Simulation summary

[hybrid DFT (HSE06)] free-standing hexagonal BN monolayer with one N atom replaced by F (remark: such values missed their lab check): transition level above valence band (+2/+1) = -0.05 eV, transition level relative to the vacuum level (+2/+1) = -6.61 eV, transition level above valence band (+1/0) = -0.03 eV, transition level relative to the vacuum level (+1/0) = -6.60 eV, transition level above valence band (0/-1) = 5.47 eV, transition level relative to the vacuum level (0/-1) = -1.10 eV
[DFT (r2SCAN)] amorphous InGaZnO₄ (a-InGaZnO₄), Ga atom (bonded to 6 O; 2.68 Å from the defect) at interstitial H (charge +1; as a hydroxyl; nearest metals Zn at 2.2 Å, In at 2.6 Å, Ga at 2.7 Å, In at 2.8 Å and Ga at 2.9 Å) (remark: such values missed their lab check; a learned potential made the glass): quadrupole coupling C_Q of ⁷¹Ga = 18.1 MHz, field-gradient asymmetry η = 0.41
[r²SCAN+rVV10] TaF₅ on α-cristobalite SiO₂(101) with 4.9 single silanols per nm², non-dissociative adsorption, θ = 0.61 nm⁻²: deformation energy of the surface = 0.26 eV, deformation energy of the adsorbate = 0.45 eV, interaction energy of the deformed adsorbate and surface = -2.07 eV, nonlocal dispersion term of the adsorption energy = -0.22 eV, zero-point energy change on adsorption = 0.02 eV, highest harmonic wavenumber of the adsorbate = 746 cm-1
[r²SCAN+rVV10] amorphous Si3N4 with 4.3 F and 4.3 NH per nm², HfCl4 adsorbed, 1.16 nm² cell (remark: one patch of a glass that a learned potential made; the slab has a lower form): shortest distance from the molecule's Hf to the surface's N = 2.38 Å, shortest distance from the molecule's Cl to the surface's H = 2.40 Å, net Bader charge of the adsorbed molecule = -0.06 e
[r²SCAN ΔSCF on r²SCAN+rVV10 geometries] bare C54-TiSi2(001), F atom (bonded to C; F-C 1.35 Å; one of 2 alike) of intact adsorbed hexafluorobutadiene, coverage 0.64 per nm² (remark: its lab check passed, but had no case like this; the thin slab distorts; the surface is metastable, as it has a lower form; at best metastable, as a reacted form is lower): core-level F 1s binding energy (from the Fermi level, calibrated to one measured line) = 687.22 eV
[optB88-vdW//rev-vdW-DF2] the reaction CH3CH2CH2C* → CH3CH2CHC* + H* on Mo(110) (remark: the same calculation in rev-vdW-DF2 missed its lab check): activation barrier from the adsorbed reactant = 0.43 eV
[CCSD(T)//ωB97X-D3(BJ)] BF₃ + BCl₃ → BClF₂ + BCl₂F (gas-phase ligand exchange) (remark: not checked against measurements): transition-state enthalpy at 298 K (relative to the separated reactants, singlet path, step 2 of 2) = 66.8 kJ/mol
[scalar-relativistic r²SCAN] single gas-phase pair of neutral Cu and Nb atoms, lowest-energy electronic state found: energy of the next electron configuration found above the lowest (1.2 Å apart) = 0.89 eV, energy of the next electron configuration found above the lowest (1.3 Å apart) = 0.87 eV, energy of the next electron configuration found above the lowest (1.4 Å apart) = 0.74 eV, energy of the next electron configuration found above the lowest (1.5 Å apart) = 0.58 eV, energy of the next electron configuration found above the lowest (1.6 Å apart) = 0.37 eV, energy of the next electron configuration found above the lowest (1.8 Å apart) = 0.01 eV
[optB88-vdW//rev-vdW-DF2] reaction Sc(Me-amd)* → Sc(CH3NC(CH3)NCH2)* + H* on Sc/Si-terminated ScSi(010) (axes c < a < b), Me-amd: N,N'-dimethylacetamidinate (remark: this method puts whole depositions too far uphill; the program warned about an electronic state): reaction energy (each species adsorbed separately) = 0.07 eV
[r²SCAN + dilute-defect thermodynamics] lutetium monosilicide in No. 63, Lu self-interstitial (Luᵢ), lowest-energy non-dumbbell interstitial found, in an open site (remark: not checked against measurements): effective (Arrhenius) formation energy at 300 °C (stoichiometric crystal) = 6.78 eV, effective (Arrhenius) formation energy at 300 °C (0.2 at.% excess Lu) = 4.67 eV, effective (Arrhenius) formation energy at 300 °C (0.2 at.% excess Si) = 8.23 eV
[hybrid DFT (HSE06)] monoclinic hafnium oxide, Hf-site Ti adjacent to an O vacancy (Ti_Hf–V_O), charge 0, spin 1, on the O site with 3 Hf at a mean 2.08 Å, about C1 symmetry, nucleus: O with 4 Hf at 2.10 to 2.30 Å, 6.01 Å from the atom with the most spin: net p spin on the atom (in its PAW sphere) = 0.005 electrons
[RPA+rSE@PBEsol//r²SCAN+rVV10] acetylacetone (enol) adsorbed on bare Ge(100), with buckled dimers (p(2×2)), non-dissociative adsorption, θ = 0.78 nm⁻² (remark: this method missed its lab check): adsorption energy (negative if bound) = -1.42 eV